Simulation summary

## Ga5AlP3As3 [No. 8], uniaxially strained by +1% along [100]
HSE06@PBE results
calculated Eg (direct): 1.867 eV

## Cs2SnI6 [Fm-3m], -1% uniaxial strain along [111]
HSE06@PBE results
calculated Eg (direct): 0.944 eV

## La2PbSnO6 [R-3]
HSEsol results
calculated Eg (direct): 3.953 eV

## Mg3PSb [No. 156], at 2 GPa
PW91 results
calculated Eg (direct): 0.861 eV